DFT results

| crystal | symmetry | functional | result |
|---|---|---|---|
| K2NaSbSeS3 | P21 | r2SCAN meta-GGA | electronic permittivity 4.12 |
| Ba2LaAgTi4O12 | I4/mmm | HSE06 hybrid DFT | electronic permittivity 5.56; lowest optical vibration at Γ -174 cm⁻¹; highest vibration at Γ, with the longitudinal shift 779 cm⁻¹ |